* SrZnAl2S5 (P212121): r²SCAN computed Eg 3.4 eV
* In5Pd7 (P2/m): r²SCAN computed Eg 0.0 eV
* TiZn2Sr2N4 (Ccce): r²SCAN computed Eg 2.3 eV
* SbAsS3 (Pnma): HSE06+D3 computed Eg 1.3 eV [measured: SbAsS3 (amorphous): optical gap = 1.93 eV (film, 298 K, indirect allowed Tauc fit, as-prepared, optical transmission)]
* SnMoBa2As4 (Pnma): r²SCAN computed Eg 0.9 eV
* LiK2RbGe2Si2 (Pnma): HSE computed Eg 2.0 eV
* MoZn3O5 (P3): r²SCAN computed Eg 0.0 eV
* Co2O5P (C2/c): HSE computed Eg 2.3 eV
* Y5B2 (Pmm2): r²SCAN computed Eg 0.0 eV
* CrAl2La2SrO9 (I4/mmm): HSE computed Eg 2.1 eV
* Cu5Si2S (Cmcm): r²SCAN computed Eg 0.0 eV
* CoTh2C2 (I4/mmm): r2SCAN+rVV10 computed Eg 0.0 eV
* ScMnMgO4 (R3m): r²SCAN computed Eg 1.1 eV
* BAsO4 (Cc): r2SCAN+rVV10 computed Eg 5.3 eV
* AuV2Ge (C2/c): r²SCAN computed Eg 0.0 eV
* CuAu-ordered AlInAs2 (P-4m2): HSE computed Eg 1.5 eV